Compound & Case & Functional & Remark & Electron energy E_max at peak ionization cross section [eV] \\
\hline
gaseous ZnCl(NEt2) & name: chloro(diethylamido)zinc & binary-encounter-Bethe (BEB) theory on G0W0 levels//ωB97X-D3(BJ) & not checked against measurements & 77 \\
gaseous GeF(NH2) & name: amidofluorogermanium & binary-encounter-Bethe (BEB) theory on G0W0 levels//ωB97X-D3(BJ) & not checked against measurements & 80 \\
gaseous SnCl2(NMe2) & name: dichloro(dimethylamido)tin & binary-encounter-Bethe (BEB) theory on G0W0 levels//ωB97X-D3(BJ) & not checked against measurements & 66 \\
gaseous TeCl(NEt2) & name: chloro(diethylamido)tellurium & binary-encounter-Bethe (BEB) theory on Hartree-Fock orbitals with an ωB97M-V threshold & not checked against measurements & 70 \\